Task: estimate the PBEsol result for Pb3F4Br2 in P-3m1.
Answer: elastic constant C33 16.18 GPa and elastic constant C44 4.83 GPa

Q: What does PBEsol give for PtCu6 in R-3 (on the lattice of NiCu6)?
A: The elastic constant C33 is 418.6 GPa, the elastic constant C44 is 60.87 GPa, the Poisson's ratio (Hill average) is 0.373, the longitudinal speed of sound in a polycrystal is 5.357 km/s, the transverse speed of sound in a polycrystal is 2.410 km/s and the elastic Debye temperature is 362.3 K.

Q: What does r2SCAN give for ZnCd₂Se₃ in #156?
A: The elastic constant C33 is 99.13 GPa, the elastic constant C44 is 15.23 GPa, the Poisson's ratio (Hill average) is 0.352, the longitudinal speed of sound in a polycrystal is 3.810 km/s, the transverse speed of sound in a polycrystal is 1.822 km/s and the elastic Debye temperature is 204.3 K.

Q: What does r2SCAN give for Ti₂S in #194?
A: The elastic constant C33 is 293.3 GPa, the elastic constant C44 is 98.09 GPa, the Poisson's ratio (Hill average) is 0.271, the longitudinal speed of sound in a polycrystal is 7.216 km/s, the transverse speed of sound in a polycrystal is 4.046 km/s and the elastic Debye temperature is 531.4 K.